Hf2Cr (C2/m) by hybrid DFT (HSE06) => theoretical energy band gap 0.00 eV
Ta2WMo6 (C2/m) by HSE12s => volume 15.9 Å3/atom
SrMn2O8 (P-3m1) by PET-OMat-S+D3(BJ) (machine-learned potential) => volume 15.9 Å3/atom
Fe5Ir (Amm2) by DFT (LDA) => electronic density of states near the Fermi level (within about 0.2 eV) 1.249 states/eV per atom